Computed values

1. HgZnSn2P4 (space group I-4): r2SCAN+rVV10 average volume per atom 23.7 Å³ per atom
2. ZrFeSb (space group F-43m, cubic): DFT-r2SCAN average volume per atom 19.6 Å³ per atom
3. RbGaGe₄Se₁₀ (space group I-4, tetragonal): r2SCAN+rVV10 average volume per atom 35.6 Å³ per atom
4. VMnCo₃Si (space group R3m, rhombohedral): DFT-r2SCAN average volume per atom 11.9 Å³ per atom